First-principles data

Pb₇S₅Se₂(110) surface (No. 2), slab thickness = 8.2 Å / HISS / computed band-gap energy: 1.88 eV
MgPd₄Sn₂ (No. 166), substitutional copper impurity at the palladium site (5-fold site), 1 of 16 replaced / DFT (r2SCAN) / substitution energy E_sub: 1.00 eV
CaSe (calcium monoselenide) (No. 194) / DFT (r2SCAN) / atomic volume: 26.6 Å3/atom
Sc6WSb2 (P-62m), (10-10) surface, 19.6 Å film / r2SCAN+SOC (remark: doubtful: it includes the strain energy of another functional's geometry) / γ_surf: 1.04 J/m2
CdHgTe₂, (001) slab, roughly 12 angstroms thick, using the ordered phase's crystallographic axes, outermost tellurium atoms replaced by sulfur / DFT-PBEsol / mean nearest-neighbor separation: 2.671 Å / thickness t measured between outermost atomic centres: 9.037 Å / minimum distance d_min from a substitution site to any atom in the rest of the slab: 2.546 Å
Fe₈Co₆MnNi (No. 69) / MACE-MPA-0 (machine-learned potential) / Hill shear modulus: 89.22 GPa / E_VRH: 231.1 GPa / ω_max(Γ) of the simulation cell: 279.8 cm^-1 / enthalpy of mixing ΔH_mix from the Pmmm end members Fe₄Co₃Ni and Fe₄Co₃Mn: 2.688 meV/atom / VRH Poisson's ratio: 0.295 / polycrystalline P-wave velocity: 6.129 km/s
W2S3Te (P3m1), P substituting for S (site 2 of 6), 1 in 18 / rev-vdW-DF2 / substitution energy E_sub: 1.45 eV
Hf4AlP (P4/mcc), Y substituting for Hf, 1 in 16 / DFT-PBEsol / density of electronic states g(E) within roughly 0.4 eV on either side of the Fermi level: 0.700 states/eV per atom
V2Pd3Au3 (Fmmm) / OFR2 / computed band-gap energy: 0.00 eV
Zr₂Pt₂TeS₂Se₅ (No. 6) / vdW-DF-cx / computed band-gap energy: 0.00 eV
A15 Nb₃Rh, substitutional arsenic impurity at the rhodium site, 1 of 8 replaced / hybrid DFT (HSE06) / substitution energy E_sub: -0.20 eV
V₂CS (No. 166), substitutional phosphorus impurity at the sulfur site, 1 of 7 replaced / DFT (r2SCAN) / unit cell dimension a: 3.096 Å / c: 16.48 Å / average distance from the dopant site to its 6 nearest neighbors: 2.478 Å / atomic volume change ΔΩ/Ω0: -0.251 %
TaNi4Al5 (P4/mmm), (101) surface, 11.2 Å film / hybrid DFT (HSE06) / density of electronic states g(E) within roughly 0.2 eV on either side of the Fermi level: 0.315 states/eV per atom
Mn₂TiS₄(010) surface (No. 12), slab thickness = 8.2 Å / DFT (r2SCAN) / density of electronic states g(E) within roughly 0.2 eV on either side of the Fermi level: 0.449 states/eV per atom / spin polarization near EF: 22.38 % / largest atomic spin magnetic moment: 3.901 μ_B
SrPdP(112̄0) surface (No. 187), slab thickness = 10.2 Å / DFT-PBEsol / WF: 3.58 eV
PdCuF6 (R-3), Ni substituting for Cu, 1 in 4 / DFT (r2SCAN) / substitution energy E_sub: -1.44 eV